C16 Zr2Ni (310) (I4/mcm), spin-restricted by DFT (r2SCAN) → surface energy 1.90 J/m2
LiLaMo6Se6S2 (P1) by a fit to the RPA's screening (on r2SCAN's bands) → screening wavenumber 1.35 Å⁻¹
AgAu3Bi2 (R-3m) by r2SCAN+rVV10 → cell volume per atom 21.2 Å^3/atom
Ag14RhI3F12 (C2/m) by r2SCANh → max. atomic moment 1.52 μB, saturation magnetization 0.05 T
GdCuMg14Se16 (Fmm2) by DFT (r2SCAN) → E_form -1.42 eV atom⁻¹
Ta12W4InSe7 (P4mm) by r2SCAN+rVV10 → modulus of rigidity 68 GPa, Young's modulus E 169 GPa
BeGa2SnP4 (I-4) by DFT (r2SCAN) → density 4.04 g/cm3, energy relative to the most stable decomposition products 5 meV atom⁻¹, E_coh 3.69 eV atom⁻¹
Fe4BP2 (I4/mcm) by DFT (r2SCAN) → density 6.43 g/cm3, energy relative to the most stable decomposition products 152 meV atom⁻¹, E_coh 4.73 eV atom⁻¹, density of states at the Fermi level 0.25 per eV per atom
Ni2PtGa (P4/mmm) by DFT (r2SCAN) → calculated Eg 0.00 eV
Nb5Re3 (Im-3m) by DFT (r2SCAN) → cell volume per atom 16.6 Å^3/atom
NiCuZn2 (Fm-3m) by DFT (r2SCAN) → bulk elastic modulus 153 GPa
Lu5CdSc5SiO18 (Pc) by DFT (r2SCAN) → bulk elastic modulus 168 GPa
Nb3RuPtB4 (Pmmn) by DFT (PBEsol) → density 10.19 g/cm3, energy relative to the most stable decomposition products 61 meV atom⁻¹, density of states at the Fermi level 0.46 per eV per atom
Au3Sb4P8IF48 (P-1) by HSE06+D3 → cell volume per atom 16.7 Å^3/atom
TiCl3F (I41/a) by DFT (r2SCAN) → net spin moment 0.00 μ_B/atom
Ca6Bi2S3 (C2/m) by r2SCAN+rVV10 → bulk elastic modulus 38 GPa